Calculated properties

L12 AuNi$_3$ was studied in HISS (remark: without LO-TO splitting), where its highest-frequency Γ mode without LO–TO splitting equals 262 cm^-1.
Within rev-vdW-DF2, Ba$_2$PdAuP$_2$ in P$\bar{6}$m2, #187 (external pressure of 4 GPa) (remark: without LO-TO splitting) is found to have a highest-frequency Γ mode without LO–TO splitting of 275 cm^-1.
Ir$_2$RhNi in I$\bar{4}$m2, #119 was studied in DFT-PBEsol (remark: without LO-TO splitting), where its highest-frequency Γ mode without LO–TO splitting equals 236 cm^-1.
Nowotny–Juza lithium zinc nitride (uniaxial strain ∥ [111]: -1%) was studied in PET-OMat-S+D3(BJ) (machine-learned potential) (remark: without LO-TO splitting), where its highest-frequency Γ mode without LO–TO splitting equals 498 cm^-1.
Within DFT-PBEsol, MgHg$_4$Se$_2$Te$_3$ in R3m, #160 (remark: without LO-TO splitting) is found to have a highest-frequency Γ mode without LO–TO splitting of 259 cm^-1.
Within DFT-PBEsol, Ga2BP3 in P3m1 (-2.25% biaxial strain in the (0001) plane) (remark: without LO-TO splitting) is found to have a highest-frequency Γ mode without LO–TO splitting of 720 cm^-1.
SnS (stannous sulfide) in Fm$\bar{3}$m, #225 (at the lattice parameters of ZnS) was studied in DFT (r2SCAN) (remark: without LO-TO splitting), where its highest-frequency Γ mode without LO–TO splitting equals 266 cm^-1.
TaCu2Al in P4/mmm (on the lattice of TaRh2Al) was studied in DFT-PBEsol (remark: without LO-TO splitting), where its highest-frequency Γ mode without LO–TO splitting equals 265 cm^-1.
Within r²SCAN+D3(BJ), AlSe (aluminium monoselenide) in R$\bar{3}$m, #166 (remark: without LO-TO splitting) is found to have a highest-frequency Γ mode without LO–TO splitting of 467 cm^-1.
Within PET-OMAD-S+D3(BJ) (machine-learned potential), Ag2InGaSe2Te2 in C2 (+2% biaxial strain in the (001) plane) (remark: without LO-TO splitting) is found to have a highest-frequency Γ mode without LO–TO splitting of 219 cm^-1.
Within DFT (r2SCAN), B4PAsSb2 in Pmm2 (remark: without LO-TO splitting) is found to have a highest-frequency Γ mode without LO–TO splitting of 707 cm^-1.
CsAlSe$_3$ in Cc, #9 (+1.6% biaxial strain parallel to (001), zero out-of-plane strain) was studied in DFT-PBEsol (remark: without LO-TO splitting), where its highest-frequency Γ mode without LO–TO splitting equals 394 cm^-1.
Within DFT (r2SCAN), LaIrZn in P-6m2 (+1.6% uniaxial strain along [1-100]) (remark: without LO-TO splitting) is found to have a highest-frequency Γ mode without LO–TO splitting of 221 cm^-1.
CsYIn$_2$I$_4$Br$_2$ in P1, #1 was studied in DFT (r2SCAN) (remark: without LO-TO splitting), where its highest-frequency Γ mode without LO–TO splitting equals 176 cm^-1.
Within hybrid DFT (HSE06), ScIn$_3$BN$_5$ in R3m, #160 (remark: without LO-TO splitting) is found to have a highest-frequency Γ mode without LO–TO splitting of 1195 cm^-1.
trigonal silver(I) dicyanamide in P3$_1$21, #152 (uniaxial strain ∥ [1$\bar{1}$00]: +1%) was studied in DFT (r2SCAN) (remark: without LO-TO splitting), where its highest-frequency Γ mode without LO–TO splitting equals 2390 cm^-1.
Within DFT (r2SCAN), ZrRhPdAu in Pmmm, #47 (uniaxial strain ∥ [010]: +1.6%) (remark: without LO-TO splitting) is found to have a highest-frequency Γ mode without LO–TO splitting of 193 cm^-1.
cubic yttrium oxide fluoride in F$\bar{4}$3m, #216 was studied in PET-OMat-S (machine-learned potential) (remark: without LO-TO splitting), where its highest-frequency Γ mode without LO–TO splitting equals 412 cm^-1.
CuHf$_2$Bi$_3$ in P$\bar{4}$m2, #115 was studied in DFT (r2SCAN) (remark: without LO-TO splitting), where its highest-frequency Γ mode without LO–TO splitting equals 140 cm^-1.
Within DFT-PBEsol, MgCN$_2$ (magnesium carbodiimide) in R$\bar{3}$m, #166 (uniaxial strain ∥ [0001]: +2%) (remark: without LO-TO splitting) is found to have a highest-frequency Γ mode without LO–TO splitting of 2127 cm^-1.
Bi$_2$O$_2$S (bismuth oxysulphide) in P$\bar{3}$m1, #164 was studied in PET-OMat-S (machine-learned potential) (remark: without LO-TO splitting), where its highest-frequency Γ mode without LO–TO splitting equals 377 cm^-1.
BaN$_2$ (barium diazenide) in C2/c, #15 was studied in DFT-PBEsol (remark: without LO-TO splitting), where its highest-frequency Γ mode without LO–TO splitting equals 1602 cm^-1.
Mg$_3$Y$_2$Mn in P4/mmm, #123 was studied in DFT (r2SCAN) (remark: doubtful: it relaxed to a cell whose proportions differ from the given one's by over 8%; without LO-TO splitting), where its highest-frequency Γ mode without LO–TO splitting equals 245 cm^-1.
Within DFT (r2SCAN), La4N2S3 in C2/c (+3% uniaxial strain along [010]) (remark: without LO-TO splitting) is found to have a highest-frequency Γ mode without LO–TO splitting of 533 cm^-1.